Relaxed structures from a DFT study of interstitial H near the interface of orthorhombic HfO2(100) on amorphous SiO2

They can include metastable forms and reference structures, such as a clean host or a free molecule. Learned potentials proposed many of the starting structures, and made any amorphous part.

A periodic cell (HHf50O174Si37, charge +1), relaxed in r2SCAN:
262
Lattice="11.2608 0 0 0.0512 11.2991 0 0 0 25.829" pbc="T T T"
O 9.617 7.997 0.01
O 11.135 10.251 0.037
O 6.683 1.099 0.144
O 2.841 6.037 0.174
O 4.904 7.668 0.219
O 9.248 1.926 0.314
O 0.308 6.777 0.334
O 7.209 8.858 0.278
O 4.826 4.153 0.443
O 2.424 10.938 0.391
Hf 2.39 1.858 0.943
Hf 1.061 4.968 0.945
Hf 9.053 4.13 0.955
Hf 3.521 9.311 1.081
Hf 11.232 8.597 1.18
Hf 6.787 10.709 1.248
Hf 4.594 5.899 1.28
Hf 10.408 0.63 1.436
Hf 5.86 2.804 1.361
Hf 8.177 7.396 1.406
O 4.209 1.599 1.785
O 10.847 3.7 1.848
O 8.738 10.713 1.754
O 6.531 6.194 1.881
O 1.83 8.433 1.899
O 7.66 3.332 2.428
O 2.006 3.411 2.44
O 5.309 10.063 2.399
O 0.935 1.104 2.455
O 8.843 5.601 2.58
O 4.137 7.895 2.646
O 9.882 7.913 2.554
O 6.455 1.026 2.726
O 3.224 5.58 2.678
O 10.984 10.204 2.675
O 0.714 6.111 2.958
O 7.47 8.626 3.013
O 3.006 10.678 3.027
O 9.754 1.627 3.129
O 5.285 3.973 3.065
Hf 4.583 0.52 3.595
Hf 0.254 2.852 3.607
Hf 7.015 5.104 3.641
Hf 2.402 7.306 3.606
Hf 9.226 9.671 3.703
Hf 7.907 1.821 4.014
Hf 3.409 4.063 4.015
Hf 10.254 6.29 4.008
Hf 5.619 8.565 3.955
Hf 1.249 10.846 3.97
O 3.46 1.961 4.46
O 10.283 4.226 4.524
O 5.78 6.499 4.489
O 1.234 8.754 4.509
O 8.05 11.061 4.53
O 0.494 1.294 5.023
O 5.032 10.323 5.014
O 7.258 3.568 5.066
O 2.72 5.814 5.125
O 9.517 8.086 5.051
O 1.654 3.545 5.225
O 8.416 5.819 5.204
O 3.907 8.058 5.246
O 6.135 1.306 5.31
O 10.657 10.348 5.252
O 4.632 4.25 5.745
O 0.146 6.512 5.741
O 6.899 8.793 5.698
O 2.433 11.045 5.729
O 9.107 2.025 5.773
Hf 2.283 1.798 6.26
Hf 9.059 4.082 6.274
Hf 4.536 6.33 6.263
Hf 0.062 8.607 6.25
Hf 6.813 10.859 6.261
Hf 10.317 0.634 6.588
Hf 1.342 5.122 6.649
Hf 8.077 7.408 6.575
Hf 3.623 9.642 6.592
Hf 5.825 2.873 6.65
O 6.381 6.208 7.118
O 1.897 8.511 7.137
O 4.1 1.732 7.174
O 10.883 3.952 7.171
O 8.628 10.785 7.163
O 0.82 1.142 7.592
O 9.851 7.941 7.636
O 5.378 10.201 7.631
O 7.601 3.429 7.72
O 3.132 5.641 7.698
O 8.739 5.67 7.816
O 4.252 7.944 7.849
O 10.998 10.18 7.807
O 6.489 1.152 7.948
O 1.974 3.384 7.929
O 9.733 1.725 8.436
O 0.751 6.241 8.362
O 7.489 8.52 8.354
O 3.053 10.769 8.377
O 5.228 3.935 8.456
Hf 4.701 0.63 8.916
Hf 0.171 2.877 8.93
Hf 6.91 5.209 8.876
Hf 2.481 7.413 8.862
Hf 9.185 9.708 8.854
Hf 1.206 10.803 9.137
Hf 10.15 6.408 9.162
Hf 7.904 1.905 9.306
Hf 3.392 4.037 9.319
Hf 5.667 8.666 9.268
O 5.636 6.546 9.689
O 1.213 8.757 9.673
O 10.247 4.326 9.812
O 3.498 1.961 9.935
O 8.203 11.205 9.934
O 0.62 1.229 10.108
O 9.54 8.147 10.228
O 5.149 10.428 10.213
O 2.707 5.822 10.263
O 10.656 10.354 10.343
O 7.238 3.694 10.408
O 8.353 5.953 10.379
O 3.854 8.169 10.521
O 6.139 1.441 10.591
O 1.581 3.546 10.625
O 11.23 6.545 11.01
O 6.933 8.906 10.995
O 4.563 4.241 11.136
O 9.082 2.201 11.154
O 2.321 10.874 11.157
Hf 4.42 6.39 11.429
Hf 0.098 8.641 11.427
Hf 2.184 1.602 11.482
Hf 9.005 4.266 11.47
Hf 6.711 10.914 11.634
Hf 9.961 0.421 11.668
Hf 1.221 5.289 11.846
Hf 8.195 7.535 11.835
Hf 5.928 3.008 11.959
O 6.336 6.342 12.142
O 1.793 8.2 12.286
Hf 3.332 9.449 12.278
O 10.804 4 12.494
O 0.306 1.496 12.609
O 8.442 11.016 12.551
O 3.605 1.361 12.924
O 3.004 5.805 12.868
O 9.847 8.175 12.88
O 10.964 10.3 12.913
O 8.744 5.784 12.967
O 5.095 10.468 13.018
O 6.159 1.33 13.134
O 4.596 7.755 13.144
O 7.407 3.792 13.191
O 1.872 3.337 13.29
Si 0.256 2.885 13.402
Si 6.059 7.194 13.56
O 7.273 8.2 13.59
Si 4.817 0.627 13.742
O 0.756 5.905 13.75
O 4.563 3.635 13.845
Si 10.298 9.28 14.009
Si 7.781 5.124 14.114
O 2.688 9.92 14.124
Si 2.223 6.177 14.32
H 5.069 4.297 14.358
Si 3.015 3.552 14.49
O 6.369 5.904 14.571
O 0.312 8.73 14.819
O 10.961 2.71 14.857
Si 1.883 8.978 15.149
O 9.17 9.631 15.113
O 2.753 4.937 15.248
O 2.556 7.495 15.156
O 4.746 0.752 15.372
O 2.782 2.346 15.519
O 8.64 4.996 15.465
O 0.341 0.318 15.952
Si 10.98 1.781 16.185
Si 4.064 1.847 16.386
O 9.463 7.369 16.404
O 4.96 3.217 16.547
O 9.426 1.586 16.574
Si 9.175 8.96 16.609
Si 9.358 5.788 16.702
O 1.821 9.576 16.669
O 10.752 5.026 17.023
Si 0.567 10.488 17.132
O 0.511 2.641 17.299
O 7.417 3.114 17.256
O 7.755 9.164 17.412
O 10.428 9.671 17.378
Si 5.978 3.63 17.749
Si 8.606 2.199 17.822
O 3.668 1.385 17.884
Si 11.008 3.826 18.101
O 6.04 5.202 18.148
O 8.576 5.593 18.085
O 0.855 0.015 18.482
O 7.954 0.989 18.654
O 9.644 3.122 18.667
Si 7.043 8.931 18.884
O 5.529 2.779 19.04
Si 7.297 5.836 19.005
O 5.426 9.068 19.162
O 0.635 4.333 19.321
O 7.29 7.404 19.303
Si 4.237 1.863 19.353
O 1.231 6.911 19.67
Si 8.388 0.124 19.946
O 7.757 9.966 19.899
Si 0.307 10.96 19.944
O 9.969 0.01 19.984
O 4.724 0.564 20.148
O 0.5 9.379 20.077
O 3.264 2.674 20.38
O 7.441 5.072 20.413
Si 1.126 5.445 20.354
O 3.042 8.741 20.385
Si 1.508 8.243 20.558
Si 4.65 8.791 20.584
O 2.597 5.115 20.903
O 0.964 0.489 21.118
O 7.957 0.932 21.25
O 5.05 4.388 21.175
O 5.151 7.433 21.32
Si 3.541 3.93 21.41
O 0.147 5.523 21.647
Si 4.675 0.184 21.727
Si 6.547 4.637 21.686
O 5.034 9.911 21.697
O 1.051 7.938 22.088
O 7.174 3.281 22.272
O 3.241 0.457 22.354
Si 7.214 1.687 22.429
Si 1.67 0.692 22.539
O 5.734 1.059 22.576
O 6.459 5.785 22.828
Si 0.421 6.62 22.813
Si 5.425 7.035 22.871
O 3.366 3.702 23.013
O 1.38 2.168 23.139
O 4.044 6.711 23.634
O 1.211 10.91 23.648
O 10.321 6.774 23.665
O 6.141 8.234 23.724
O 8.088 1.428 23.773
O 1.574 6.206 23.855
Si 2.505 2.873 24.112
Si 2.779 6.968 24.645
O 3.305 1.76 24.948
O 2.602 8.495 25.152
Si 5.842 8.698 25.223
Si 1.123 11.09 25.233
Si 7.886 1.943 25.262
Si 10.115 6.446 25.252
O 1.861 3.595 25.477
O 10.61 4.792 25.504
O 7.389 3.441 25.624
O 5.171 10.123 25.61
O 0.568 1.259 25.761
O 8.572 5.902 25.808

A periodic cell (HHf50O174Si37, charge +1), relaxed in r2SCAN:
262
Lattice="11.2608 0 0 0.0512 11.2991 0 0 0 25.829" pbc="T T T"
O 11.15 10.245 0.021
O 6.703 1.09 0.121
O 2.858 6.027 0.167
O 4.92 7.658 0.208
O 9.267 1.919 0.299
O 0.323 6.771 0.321
O 7.225 8.853 0.261
O 4.85 4.15 0.413
O 2.44 10.929 0.377
Hf 2.405 1.851 0.931
Hf 9.069 4.124 0.936
Hf 1.077 4.961 0.929
Hf 3.537 9.303 1.066
Hf 11.246 8.592 1.166
Hf 6.802 10.702 1.232
Hf 5.877 2.799 1.335
Hf 4.613 5.886 1.27
Hf 10.425 0.624 1.421
Hf 8.192 7.393 1.39
O 8.753 10.708 1.738
O 4.225 1.599 1.77
O 10.861 3.695 1.83
O 6.548 6.194 1.863
O 1.844 8.43 1.884
O 0.949 1.1 2.438
O 7.671 3.328 2.405
O 2.02 3.405 2.421
O 5.321 10.061 2.382
O 9.894 7.91 2.539
O 8.857 5.596 2.562
O 4.149 7.893 2.634
O 6.47 1.021 2.707
O 3.233 5.577 2.662
O 10.998 10.199 2.662
O 0.726 6.108 2.941
O 5.295 3.982 3.032
O 7.482 8.627 2.994
O 3.019 10.678 3.014
O 9.767 1.623 3.11
Hf 4.598 0.519 3.58
Hf 0.267 2.849 3.59
Hf 7.029 5.103 3.622
Hf 2.414 7.303 3.591
Hf 9.238 9.669 3.688
Hf 5.631 8.564 3.94
Hf 7.92 1.818 3.995
Hf 3.422 4.062 3.998
Hf 10.267 6.286 3.99
Hf 1.264 10.844 3.958
O 3.478 1.961 4.447
O 10.295 4.224 4.505
O 5.793 6.5 4.468
O 1.249 8.751 4.496
O 8.067 11.061 4.518
O 0.507 1.292 5.002
O 7.271 3.565 5.041
O 9.529 8.083 5.033
O 5.044 10.322 4.999
O 2.732 5.813 5.107
O 1.666 3.544 5.202
O 8.427 5.818 5.185
O 3.921 8.058 5.236
O 10.669 10.344 5.239
O 6.146 1.302 5.292
O 4.65 4.251 5.716
O 0.16 6.511 5.723
O 6.913 8.796 5.68
O 2.448 11.045 5.716
O 9.119 2.026 5.753
Hf 2.293 1.799 6.245
Hf 4.553 6.328 6.246
Hf 0.073 8.602 6.234
Hf 6.822 10.859 6.248
Hf 9.068 4.082 6.254
Hf 10.32 0.634 6.571
Hf 5.839 2.873 6.631
Hf 1.358 5.12 6.63
Hf 8.088 7.409 6.558
Hf 3.636 9.644 6.583
O 10.895 3.954 7.149
O 6.396 6.216 7.096
O 1.903 8.529 7.136
O 4.109 1.738 7.173
O 8.636 10.789 7.155
O 0.824 1.133 7.562
O 9.86 7.942 7.621
O 5.387 10.207 7.618
O 7.614 3.428 7.694
O 3.145 5.64 7.674
O 8.751 5.669 7.797
O 4.259 7.945 7.839
O 11.003 10.174 7.794
O 6.506 1.153 7.938
O 1.987 3.372 7.896
O 0.763 6.246 8.34
O 7.501 8.533 8.332
O 9.742 1.721 8.425
O 5.243 3.941 8.407
O 3.067 10.779 8.376
Hf 2.496 7.406 8.849
Hf 9.19 9.714 8.843
Hf 4.722 0.646 8.915
Hf 0.175 2.878 8.896
Hf 6.928 5.205 8.861
Hf 10.159 6.407 9.143
Hf 1.214 10.778 9.101
Hf 7.904 1.923 9.31
Hf 3.417 4.032 9.294
Hf 5.682 8.671 9.253
O 5.671 6.566 9.667
O 1.238 8.755 9.678
O 10.262 4.328 9.789
O 3.522 1.957 9.982
O 8.231 11.211 9.959
O 0.677 1.215 10.063
O 2.716 5.81 10.226
O 9.556 8.155 10.211
O 5.157 10.433 10.194
O 10.675 10.361 10.336
O 7.274 3.712 10.371
O 8.368 5.968 10.358
O 3.864 8.153 10.525
O 6.152 1.458 10.584
O 1.569 3.54 10.566
O 4.626 4.276 11.022
O 11.233 6.537 10.995
O 6.939 8.915 10.962
O 9.091 2.197 11.14
O 2.365 10.869 11.219
Hf 2.137 1.576 11.445
Hf 4.462 6.357 11.397
Hf 0.093 8.637 11.414
Hf 9.009 4.277 11.455
Hf 6.682 10.934 11.617
Hf 9.896 0.392 11.664
Hf 1.218 5.252 11.787
Hf 8.197 7.543 11.813
Hf 5.947 3.07 12.04
O 6.363 6.316 12.141
O 1.764 8.156 12.302
Hf 3.324 9.371 12.3
O 10.8 3.977 12.468
O 0.255 1.465 12.567
O 8.399 11.007 12.577
O 3.004 5.776 12.784
O 9.855 8.151 12.864
O 10.956 10.277 12.917
O 8.77 5.801 12.952
O 5.013 10.495 13.005
O 6.11 1.299 13.093
O 3.462 1.407 13.204
O 1.869 3.267 13.163
O 7.506 3.782 13.184
O 4.607 7.707 13.152
Si 0.248 2.856 13.365
O 7.258 8.249 13.527
O 4.661 3.541 13.577
Si 6.092 7.183 13.555
Si 4.815 0.615 13.799
O 0.797 5.747 13.761
Si 10.319 9.236 14.005
Si 3.235 3.07 14.107
Si 7.831 5.128 14.118
Si 2.273 6.062 14.242
O 2.73 9.768 14.184
O 6.484 5.969 14.602
O 11.043 2.671 14.848
O 0.324 8.637 14.802
O 2.903 4.712 15.045
O 9.197 9.588 15.115
O 2.547 7.318 15.195
Si 1.89 8.832 15.177
O 4.843 0.767 15.428
O 2.841 2.314 15.5
O 8.714 4.958 15.454
H 3.479 4.786 15.819
O 0.395 0.267 15.956
Si 11.036 1.737 16.171
Si 4.094 1.86 16.413
O 9.498 7.335 16.417
O 9.47 1.559 16.537
O 4.926 3.275 16.598
Si 9.199 8.924 16.612
Si 9.405 5.752 16.702
O 1.813 9.449 16.689
O 10.803 4.997 17.032
Si 0.599 10.428 17.132
O 7.427 3.069 17.218
O 0.548 2.597 17.302
O 7.777 9.13 17.411
O 10.444 9.644 17.383
Si 8.631 2.162 17.778
Si 6.018 3.617 17.759
O 3.695 1.383 17.903
Si 11.036 3.781 18.098
O 8.618 5.552 18.084
O 6.088 5.185 18.17
O 0.958 11.257 18.475
O 7.99 0.948 18.613
O 9.659 3.085 18.637
Si 7.079 8.904 18.888
O 5.588 2.749 19.049
Si 7.353 5.814 19.02
O 5.46 9.023 19.156
O 0.654 4.281 19.33
O 7.353 7.382 19.317
Si 4.286 1.845 19.366
O 1.234 6.87 19.656
Si 8.423 0.109 19.923
O 7.784 9.953 19.895
Si 0.341 10.929 19.936
O 10.057 11.293 19.964
O 4.765 0.537 20.148
O 0.517 9.346 20.082
O 3.313 2.658 20.388
O 7.491 5.05 20.429
Si 1.139 5.407 20.352
O 3.064 8.688 20.351
Si 1.528 8.203 20.542
Si 4.67 8.748 20.571
O 2.618 5.094 20.892
O 1.002 0.465 21.102
O 7.992 0.94 21.215
O 5.079 4.395 21.161
O 5.176 7.397 21.312
Si 3.576 3.923 21.409
O 0.167 5.487 21.648
Si 4.705 0.147 21.725
Si 6.575 4.62 21.69
O 5.037 9.87 21.686
O 1.088 7.899 22.075
O 7.175 3.253 22.276
O 3.275 0.44 22.35
Si 7.246 1.658 22.415
Si 1.703 0.678 22.527
O 5.781 1 22.573
O 6.485 5.766 22.835
Si 0.444 6.593 22.808
Si 5.447 7.013 22.867
O 3.402 3.696 23.01
O 1.416 2.16 23.115
O 4.062 6.692 23.624
O 1.233 10.902 23.634
O 10.342 6.765 23.65
O 6.157 8.219 23.712
O 8.127 1.407 23.756
O 1.593 6.18 23.852
Si 2.532 2.865 24.101
Si 2.798 6.953 24.636
O 3.327 1.75 24.938
O 2.62 8.482 25.135
Si 7.909 1.931 25.242
Si 10.131 6.44 25.237
Si 5.856 8.688 25.21
Si 1.14 11.082 25.219
O 1.88 3.586 25.462
O 10.626 4.786 25.486
O 7.411 3.43 25.596
O 5.184 10.114 25.593
O 0.585 1.252 25.743
O 8.588 5.897 25.791
O 9.634 7.992 25.821

A periodic cell (HHf50O174Si37, charge -1), relaxed in r2SCAN:
262
Lattice="11.2608 0 0 0.0512 11.2991 0 0 0 25.829" pbc="T T T"
O 9.645 7.98 -0.001
O 11.16 10.233 0.026
O 6.688 1.094 0.173
O 2.871 6.025 0.163
O 4.933 7.655 0.221
O 9.262 1.917 0.304
O 0.344 6.772 0.319
O 7.237 8.855 0.27
O 4.842 4.147 0.432
O 2.445 10.928 0.384
Hf 2.402 1.851 0.947
Hf 9.074 4.125 0.966
Hf 1.093 4.968 0.972
Hf 3.542 9.308 1.1
Hf 11.253 8.586 1.183
Hf 4.615 5.887 1.293
Hf 6.805 10.696 1.272
Hf 10.425 0.623 1.44
Hf 5.866 2.804 1.376
Hf 8.197 7.387 1.404
O 8.758 10.713 1.748
O 4.219 1.596 1.786
O 10.868 3.686 1.842
O 6.559 6.183 1.866
O 1.853 8.421 1.887
O 0.955 1.093 2.443
O 7.675 3.321 2.428
O 2.019 3.397 2.435
O 5.319 10.048 2.406
O 9.897 7.906 2.55
O 8.863 5.594 2.574
O 4.154 7.877 2.646
O 6.458 1.016 2.736
O 3.21 5.566 2.655
O 11 10.196 2.665
O 0.722 6.106 2.942
O 5.293 3.998 3.043
O 7.485 8.63 2.994
O 3.022 10.665 3.011
O 9.768 1.619 3.117
Hf 4.595 0.51 3.614
Hf 0.267 2.844 3.618
Hf 2.423 7.3 3.62
Hf 7.04 5.101 3.651
Hf 9.248 9.662 3.716
Hf 7.92 1.812 4.026
Hf 3.421 4.063 4.022
Hf 10.273 6.282 4.023
Hf 5.64 8.555 3.971
Hf 1.266 10.838 3.977
O 3.487 1.964 4.455
O 10.298 4.22 4.511
O 5.801 6.495 4.47
O 1.246 8.746 4.494
O 8.066 11.052 4.526
O 0.51 1.284 5.002
O 9.53 8.077 5.049
O 5.048 10.316 5.021
O 7.268 3.562 5.052
O 2.739 5.806 5.107
O 1.671 3.537 5.214
O 8.439 5.808 5.203
O 3.923 8.051 5.239
O 10.678 10.34 5.239
O 6.149 1.296 5.308
O 4.649 4.246 5.725
O 0.178 6.506 5.726
O 6.917 8.782 5.687
O 2.466 11.042 5.705
O 9.124 2.022 5.756
Hf 2.3 1.797 6.274
Hf 9.071 4.077 6.295
Hf 4.552 6.328 6.281
Hf 0.082 8.599 6.264
Hf 6.82 10.855 6.282
Hf 10.322 0.628 6.599
Hf 8.088 7.395 6.603
Hf 3.64 9.638 6.618
Hf 5.832 2.873 6.66
Hf 1.369 5.112 6.665
O 6.402 6.189 7.097
O 1.917 8.516 7.13
O 4.113 1.73 7.19
O 10.902 3.948 7.151
O 8.639 10.776 7.158
O 0.83 1.129 7.547
O 9.878 7.915 7.636
O 7.611 3.421 7.692
O 3.152 5.641 7.67
O 5.401 10.196 7.654
O 8.758 5.661 7.834
O 4.268 7.936 7.839
O 11 10.162 7.778
O 6.501 1.14 7.933
O 2.005 3.373 7.918
O 7.496 8.512 8.331
O 9.742 1.726 8.418
O 5.241 3.927 8.428
O 0.77 6.211 8.351
O 3.077 10.781 8.352
Hf 9.204 9.673 8.848
Hf 0.2 2.872 8.925
Hf 6.924 5.206 8.911
Hf 2.513 7.378 8.896
Hf 4.724 0.644 8.96
Hf 1.232 10.758 9.127
Hf 10.191 6.384 9.212
Hf 7.898 1.911 9.314
Hf 5.668 8.661 9.299
Hf 3.437 3.999 9.384
O 1.202 8.696 9.638
O 5.679 6.582 9.673
O 10.272 4.308 9.821
O 8.245 11.184 9.945
O 0.663 1.217 10.02
O 3.526 1.948 10.024
O 2.751 5.773 10.229
O 9.541 8.12 10.225
O 7.282 3.695 10.348
O 10.666 10.321 10.296
O 5.095 10.422 10.259
O 8.385 5.935 10.395
O 6.15 1.428 10.548
O 3.85 8.174 10.521
O 1.571 3.495 10.599
O 0.07 6.534 11.034
O 6.934 8.87 10.966
O 2.196 10.814 11.044
O 4.692 4.324 11.067
O 9.011 2.159 11.152
Hf 0.129 8.649 11.43
Hf 2.091 1.521 11.507
Hf 9.006 4.233 11.483
Hf 4.438 6.433 11.458
Hf 9.806 0.321 11.602
Hf 6.663 10.874 11.658
Hf 1.262 5.168 11.889
Hf 8.216 7.518 11.852
Hf 5.932 2.997 12.037
O 6.37 6.342 12.159
O 1.758 8.506 12.388
Hf 3.341 9.653 12.395
O 0.079 1.38 12.454
O 10.783 3.913 12.508
H 2.932 4.246 12.638
O 8.38 10.889 12.582
O 2.798 6.338 12.681
O 3.477 0.666 12.826
O 9.905 8.101 12.898
O 10.892 10.281 12.889
O 6.151 1.194 13.034
O 8.776 5.753 12.969
O 7.466 3.759 13.2
O 4.656 7.744 13.217
O 5.278 10.304 13.173
Si 0.119 2.689 13.377
O 1.737 2.745 13.36
O 4.567 3.032 13.492
Si 6.116 7.19 13.592
O 7.342 8.193 13.58
Si 4.836 0.523 13.752
O 0.882 5.568 13.871
Si 10.302 9.254 14
Si 3.126 3.543 14.06
Si 7.817 5.102 14.13
Si 2.331 6.163 14.268
O 2.784 9.868 14.315
O 6.484 5.943 14.614
O 10.698 2.511 14.789
O 3.236 4.973 14.87
O 0.314 8.764 14.853
O 9.173 9.615 15.11
Si 1.887 8.917 15.235
O 2.467 7.407 15.265
O 4.751 0.792 15.356
O 2.874 2.57 15.416
O 8.707 4.956 15.473
O 0.353 0.262 15.955
Si 10.938 1.706 16.166
Si 4.09 2.004 16.264
O 9.477 7.358 16.396
O 5.122 3.257 16.474
Si 9.177 8.946 16.596
O 9.444 1.448 16.726
Si 9.403 5.776 16.695
O 1.788 9.494 16.77
O 10.81 5.047 17.033
O 0.517 2.641 17.186
Si 0.552 10.455 17.153
O 7.526 3.163 17.323
O 7.748 9.145 17.396
O 10.4 9.66 17.409
Si 6.05 3.663 17.714
O 3.66 1.546 17.787
Si 8.658 2.202 17.909
Si 11.084 3.814 18.059
O 6.105 5.236 18.138
O 8.651 5.607 18.105
O 0.829 0.025 18.489
O 9.747 3.118 18.701
O 7.924 1.071 18.784
Si 7.044 8.917 18.861
O 5.55 2.838 19.014
Si 7.356 5.845 19
O 5.423 9.024 19.126
Si 4.238 1.93 19.261
O 0.749 4.304 19.272
O 7.337 7.411 19.324
O 1.241 6.902 19.651
O 7.714 9.972 19.885
Si 0.296 10.956 19.946
Si 8.374 0.108 19.987
O 4.682 0.594 20.044
O 10.001 11.248 19.983
O 0.529 9.38 20.085
O 3.291 2.713 20.35
Si 1.175 5.427 20.323
O 7.487 5.08 20.414
O 3.059 8.715 20.387
Si 1.523 8.227 20.547
Si 4.667 8.789 20.563
O 2.648 5.149 20.903
O 0.91 0.507 21.13
O 5.089 4.395 21.197
O 8 0.847 21.347
O 5.183 7.454 21.328
Si 3.575 3.941 21.402
Si 4.655 0.225 21.625
O 0.19 5.486 21.62
O 5.052 9.957 21.625
Si 6.593 4.643 21.681
O 1.057 7.912 22.072
O 7.232 3.281 22.249
O 3.226 0.461 22.28
Si 7.207 1.687 22.43
Si 1.665 0.7 22.529
O 5.694 1.127 22.478
O 6.507 5.798 22.821
Si 0.451 6.583 22.797
Si 5.457 7.038 22.872
O 3.374 3.694 23
O 1.385 2.173 23.139
O 4.08 6.693 23.629
O 1.238 10.91 23.643
O 10.352 6.731 23.652
O 6.154 8.248 23.723
O 8.032 1.416 23.797
O 1.614 6.191 23.834
Si 2.519 2.871 24.112
Si 2.812 6.957 24.64
O 3.314 1.746 24.934
O 2.64 8.486 25.137
Si 10.147 6.429 25.25
Si 5.861 8.695 25.232
Si 1.145 11.08 25.231
Si 7.882 1.939 25.286
O 1.884 3.591 25.481
O 10.639 4.783 25.515
O 7.397 3.44 25.635
O 5.191 10.118 25.622
O 0.583 1.248 25.752
O 8.598 5.89 25.799
